Mo3Nb3RhRu (No. 25) by r2SCAN => electronic DOS in a window of about ±0.2 eV centered on the Fermi energy 0.985 states/eV per atom
CoGePtSi (No. 31) by r2SCAN => resistivity ρ at 300 K 24 micro-ohm cm
SrPt2Cu3 (P6/mmm) by HSE06 (remark: without LO-TO splitting) => maximum zone-center phonon frequency (no LO-TO splitting) 224 cm^-1
anhydrous copper nitroprusside (C5CuFeN6O), under biaxial strain of +2.4% in the (001) plane, other dimensions fixed by DSH => maximum spin magnetic moment on a single atom 1.130 Bohr magnetons
ordered In0.75Ga0.25As0.25P0.25Sb0.5 (No. 8), -1% isotropic strain within the (001) plane by HISS => computed smallest direct gap 0.522 eV, E_strain 1.906 meV per atom, average in-plane stress (tensile positive) -1.091 GPa
Ba2FN (No. 166), at a pressure of 4 GPa by PBEsol => computed band-gap energy 0.7 eV
ordered Cs0.25Rb0.5K0.25H (No. 123) by HSE06 => lattice parameter along the a axis 6.072 Å, length of lattice vector c 6.064 Å, density 2.577 g/cm3, average nearest-neighbour interatomic distance 3.032 Å, distance from hydrogen to the closest atom in its first coordination shell 3.032 Å, longest H–neighbour distance in the first coordination sphere 3.036 Å
Bi3SbSe4Te2 (No. 8) by rVV10 => volume per atom 31 Å³/atom
In2Al2AsP3 (R3m) by r2SCAN => volume per atom 24 Å³/atom
AsO2Sc2 (No. 139) by PBEsol => frequency of the lowest Γ-point optical mode (negative values denote imaginary frequencies) 59.96 cm^-1
CoCr2 (No. 227) by LDA (remark: doubtful: the average over energy may be far from the value at the Fermi level itself, and can even change the other way) => electronic DOS in a window of about ±0.2 eV centered on the Fermi energy 1.057 states/eV per atom
SnSrZn (No. 194) by PBEsol => frequency of the lowest Γ-point optical mode (negative values denote imaginary frequencies) 43.67 cm^-1
GeRu2W (No. 123) by vdW-DF3-opt1 => volume per atom 14 Å³/atom
Hf2PdSi2 (No. 71) by HSEsol => frequency of the lowest Γ-point optical mode (negative values denote imaginary frequencies) 123.7 cm^-1
C2Ge2Pb3Sn (No. 25), -0.8% isotropic strain within the (001) plane by HSE06 => volume per atom 24 Å³/atom
Sr3BaS4 (Cmmm) by PBEsol => frequency of the lowest Γ-point optical mode (negative values denote imaginary frequencies) 76.42 cm^-1, ε∞ (isotropic average) 4.921, polarization-averaged long-wavelength refractive index 2.218
YP5 (P21/m) by MACE-MPA-0 (machine-learned potential) (remark: without LO-TO splitting) => maximum zone-center phonon frequency (no LO-TO splitting) 368 cm^-1
I4In2Sn (No. 12) by MS-B86bl => volume per atom 50 Å³/atom
ReSeTe (No. 156) by LDA => electronic DOS in a window of about ±0.2 eV centered on the Fermi energy 0.780 states/eV per atom, average vF 3.503 10⁵ m/s
I2Br (C2) by rVV10 => volume per atom 39 Å³/atom
ordered BeSnP0.5As1.5 (No. 5), +3% isotropic strain within the (001) plane by r2SCAN (remark: without LO-TO splitting) => maximum zone-center phonon frequency (no LO-TO splitting) 492 cm^-1
Au3Cd (Pm-3m) by HSE06 => electronic DOS in a window of about ±0.2 eV centered on the Fermi energy 0.294 states/eV per atom
AsCaLi (No. 194) by PET-OMat-S (machine-learned potential) => isotropic shear modulus μ (Hill approximation) 37.22 GPa, polycrystalline Young's modulus (Hill) 87.65 GPa, elastic constant C11 106.6 GPa, elastic constant C12 25.96 GPa, elastic constant C13 21.34 GPa, elastic constant C33 67.62 GPa
LuNbSe4 (C2/c) by PET-OMat-S (machine-learned potential) => formation energy from the elements -1.0 eV per atom
SrPt3Tl2 (P6/mmm) by HSE06 => elastic constant C33 244.9 GPa, elastic constant C44 36.65 GPa, VRH Poisson's ratio 0.313, polycrystalline longitudinal sound velocity 3.517 km s⁻¹, transverse sound velocity vt of the polycrystalline aggregate 1.837 km s⁻¹, elastic Debye temperature θD 219.3 K
AgMg5 (No. 155) by r2SCAN => electronic DOS in a window of about ±0.2 eV centered on the Fermi energy 0.276 states/eV per atom, unscreened plasma energy averaged over polarisation directions 6.197 eV, basal-plane Drude plasma energy ħω_p 5.999 eV, bare c-axis plasma frequency ωp,c 6.573 eV, ρ × λ (directional average) 14.39 10⁻¹⁶ Ω m², basal-plane ρλ 15.10 10⁻¹⁶ Ω m²
Ba2CuPdSb2 (No. 187) by PET-OMAD-S (machine-learned potential) => isotropic shear modulus μ (Hill approximation) 22.20 GPa, polycrystalline Young's modulus (Hill) 58.02 GPa, elastic constant C11 92.38 GPa, elastic constant C12 53.84 GPa, elastic constant C13 27.63 GPa, elastic constant C33 65.00 GPa
HfTa2 (No. 191) by PBEsol => basal-plane ρλ 6.353 10⁻¹⁶ Ω m², c-axis resistivity scaling figure of merit (ρ0λ) 10.61 10⁻¹⁶ Ω m²
Co6LuScTi4 (No. 139), at a pressure of 7.5 GPa by MACE-MPA-0 (machine-learned potential) => frequency of the lowest Γ-point optical mode (negative values denote imaginary frequencies) 81.88 cm^-1
BrCl3CsCu2Tl (No. 1) by PBEsol => K0 10 GPa
C4Cd3N8Sr (No. 166) by PBEsol => elastic Debye temperature θD 308.8 K
LiLuS2 (No. 141) by SCAN => electron effective mass 0.36 m_0